| Formula | Space group | System | Theory | Remark | Result |
|---|---|---|---|---|---|
| MoP(PF3)2* → Mo(PF3)2* + P* on the Mo/N-terminated β-Mo2N(001) surface | - | - | rev-vdW-DF2 | the saddle has no imaginary mode on a rigid slab | TS Mo···P distance (bond cleavage) 2.79 angstrom; Bader charge on the adsorbate in the transition state (net) -1.21 e; ZPVE correction to the forward barrier height -0.02 eV |
| monoclinic HfO2 | P21/c | Lu on Hf's site next to W on Hf's site, in its lowest form at each charge | DD-r2SCAN | the supercell may bias an open shell's anisotropy; not checked against measurements | slope of the defect formation energy versus biaxial strain in the (001) plane (tensile positive) for charge state 0 3 meV/%; ∂E_form/∂ε for [100] uniaxial loading with free lateral relaxation, tensile strain positive, charge 0 -3 meV/% |
| rhombohedral bismuth telluride | R-3m | Ru atom occupying a Bi lattice site | DD-RSH-CAM | spin-orbit coupling matters here, and is left out; less sure for a partly filled d or f shell; this method missed its lab check | (0/-) level relative to the valence band maximum 0.25 eV; (0/-) level's depth below the conduction band minimum 0.45 eV |
| reaction SiHCl3* → SiHCl2* + Cl* on Si-terminated PtSi(011) (axes b < a < c) precovered with 3.8 CH2CHCH2 per nm² | - | 1.58 nm² cell | RPBE//rev-vdW-DF2 | the barrier may be too high, as the path starts above the reactants' lowest state; the layer rearranges into a higher form than its reference, and a lower one may exist; DFT didn't follow the whole path; the reactant is unbound in this method, so this means little | activation barrier relative to the adsorbed reactant 2.23 eV |